Calculated properties

Crystal	Symmetry	System	Theory	Result	measured
L10 manganese aluminum	-	-	DFT-r2SCAN	theoretical density 4.90 g/cm³; energy above the convex hull of competing phases -80 meV/atom; E$_{coh}$ per atom 3.73 eV per atom; total density of states (TDOS) at E$_F$ 0.36 per eV per atom	MnAl (τ (L1_0), P4/mmm): density 5.2 g/cm³
In$_2$Nb$_2$Pb$_{13}$S$_3$	P$\bar{6}$m2, no. 187	-	DFT-r2SCAN	theoretical density 9.80 g/cm³; energy above the convex hull of competing phases 30 meV/atom; E$_{coh}$ per atom 3.46 eV per atom; total density of states (TDOS) at E$_F$ 0.41 per eV per atom	-
LaPt3As	P4/nmm	-	DFT-r2SCAN	formation energy from the elements -1.00 eV per atom	-
KNaNi$_2$O$_4$	C2/m, no. 12	-	r²SCAN+U	V/N 10.8 Å³ per atom	-
magnesium tungstate	Cmcm, no. 63	-	DFT-HSE06	calculated direct band gap 6.37 eV	MgWO4 (wolframite, P2/c): band gap 4.06 eV (direct, optical absorption)
Eu2IF3	P-3m1	-	DFT-r2SCAN	theoretical density 6.80 g/cm³; energy above the convex hull of competing phases 33 meV/atom; E$_{coh}$ per atom 4.91 eV per atom	-
BLuO$_4$Sr	Pnma, no. 62	-	DFT-r2SCAN	magnetic moment 0.00 μ_B/atom	-
BaNbS$_3$	P6$_3$/mmc, no. 194	-	r²SCAN+rVV10	formation energy from the elements -1.77 eV per atom	-
Mn2Fe2AuZn	P4/nmm	-	DFT-r2SCAN	maximum local moment m$_{max}$ 3.85 μ_B; saturation magnetization 0.00 T; absolute DOS spin polarization at E$_F$ 0.0 %; FM stabilisation energy against the most favourable competing order -114 meV per magnetic atom	-
BCsNa$_2$P$_2$	I4/mmm, no. 139	-	G0W0 from r²SCAN	calculated difference between the direct and fundamental G0W0 band gaps without excitonic effects 0.06 eV	-
Bi$_2$Ca$_2$CsK	Pmn2$_1$, no. 31	-	r²SCAN+rVV10	magnetic moment 0.00 μ_B/atom	-
MgO$_4$SiV	Imma, no. 74	-	a learned potential, on a structure that the potential relaxed and DFT didn't	mean atomic volume of the structure optimised with a machine-learned potential and not with DFT 9.57 Å³ per atom; MLFF formation energy E$_{form}$ of the MLFF-optimised structure without DFT re-optimisation -2.894 eV per atom; MLIP energy above competing phases (MLIP-relaxed structure, no DFT relaxation) 30 meV/atom	-
Fe$_3$SiW$_2$	P6$_3$/mmc, no. 194	NM calculation	DFT-r2SCAN	theoretical density 13.04 g/cm³; E$_{coh}$ per atom 5.67 eV per atom; total density of states (TDOS) at E$_F$ 1.659 per eV per atom	-
orthorhombic chromium molybdate	Pbcn, no. 60	-	r²SCAN+U	calculated direct band gap 2.96 eV	-
copper chromium diselenide	R3m, no. 160	-	DFT-r2SCAN	theoretical density 5.95 g/cm³; energy above the convex hull of competing phases 37 meV/atom; E$_{coh}$ per atom 3.69 eV per atom	-
SeBr4	I-43m	-	r²SCAN+rVV10	calculated direct band gap 2.37 eV	-
B$_6$Ba$_2$BeO$_{12}$	R3m, no. 160	-	DFT-r2SCAN	V/N 10.5 Å³ per atom	-
At$_4$ClCs$_5$	Amm2, no. 38	NM calculation	r²SCAN+rVV10	theoretical density 5.30 g/cm³	-
full-Heusler AuBa$_2$Sb	-	-	r²SCAN+rVV10	bulk modulus 37 GPa	-
phosphorus trioxide	P2$_1$/m, no. 11	-	DFT-PBE	calculated direct band gap 3.90 eV	-
Co$_2$O$_5$P	C2/c, no. 15	-	r²SCAN+U	theoretical density 4.39 g/cm³; energy above the convex hull of competing phases 14 meV/atom	-
vanadium(V) oxide	C2/m, no. 12	-	r²SCAN+rVV10	theoretical density 3.46 g/cm³; E$_{coh}$ per atom 5.90 eV per atom	V2O5 (Pmmn): cohesive energy 5.6292 eV per atom (0 K); V2O5 (shcherbinaite, Pmmn): density 3.36 g/cm³ (synthetic)
Br$_4$Pd	P2/c, no. 13	-	rev-vdW-DF2	V/N 26.7 Å³ per atom	-
MoP$_3$S$_2$	P$\bar{3}$m1, no. 164	-	r²SCAN+rVV10	bulk modulus 43 GPa	-